## amorphous HfO<sub>2</sub> on an amorphous SiO<sub>2</sub> substrate, Hf atom (bonded to 2 H at 1.88 to 1.92 Å and 5 O at 2.01 to 2.33 Å; bonded to the added H; 1.4 Å into the amorphous HfO2 from the interface) at an O vacancy with added 2 H (charge -2; 1.1 Å into the amorphous HfO2 from the interface) in a stack
HSE06 ΔSCF results
remark: atoms' shifts narrowly missed their lab check; one small model of the interface; the frozen core made Hf's shifts 21% too large in test molecules
core-level Hf 4f binding-energy shift (relative to the same atom without the defect): -1.54 eV